Q: What does DD-RSH-CAM give for a sulfur vacancy (VS) in ordered CdTe$_{0.25}$Se$_{0.5}$S$_{0.25}$ [I-42m, #121]?
A: The transition level (+2/0) above E$_v$ is 1.23 eV and the transition level (+2/0) below E$_c$ is 0.78 eV.

Task: estimate the r²SCAN+rVV10 result for ZnIrSr$_2$ [R3m, #160].
Answer: relaxation strain of the exfoliated layer 0.7 %, interlayer spacing in the crystal 7.90 Å and shortest interlayer contact distance d$_{min}$ 4.66 Å